With r2SCAN+rVV10, we obtain for PH3 adsorbed on fluorinated monoclinic HfO2(-111), with 18.3 F per nm² (coverage 0.76 per nm², intact) (remark: not checked against measurements; the surface is metastable, as it has a lower form; a bond of the surface opens) a binding energy to the surface (negative if bound) of -0.68 eV.